| Crystal | Symmetry | Functional | Wavelength (dip in reflectance) [nm] | Reflectance (dip in reflectance) [%] |
|---|---|---|---|---|
| AuCr₄S₈ | F-43m, no. 216 | DFT (r2SCAN) | 690 | 20 |
| VFePd6 | P4/mmm | DFT (r2SCAN) | 570 | 62 |
| LaPtCuIn₂ | P4/nmm, no. 129 | DFT (r2SCAN) | 440 | 36 |
| BaSr₅In₆ | Cmmm, no. 65 | DFT (r2SCAN) | 600 | 54 |
| La₅Sb₃Br | P6₃/mcm, no. 193 | r2SCAN+rVV10 | 620 | 26 |
| BaMgAu₄In₂ | R-3m, no. 166 | DFT (r2SCAN) | 590 | 64 |
| Ca2Au3Al4Si2 | Cmmm | DFT (r2SCAN) | 520 | 33 |
| Y₄Mg₃Cd | P4/mmm, no. 123 | DFT (r2SCAN) | 490 | 50 |